compound & symmetry & functional & elastic shear modulus [GPa] & tensile modulus [GPa] \\
\hline
Ga15TcON15 & Cm & r2SCAN & 97 & 249 \\
TaNi12Ge3 & P4/mmm & r2SCAN & 101 & 264 \\
C15 LaNi2 & Fd-3m & r2SCAN & 30 & 83 \\
hexagonal Rh₂SnSb₂ & P6₃/mmc & r2SCAN+rVV10 & 38 & 103 \\
monoclinic In₃AlSb₂As₂ & C2 & r2SCAN+rVV10 & 28 & 72 \\
Ag3CrF6 & C2/c & r2SCAN & 13 & 36 \\
BaAl2As2 & P63/mmc & r2SCAN+rVV10 & 39 & 96 \\
TlGa3As4 & I-42m & r2SCAN+rVV10 & 39 & 98 \\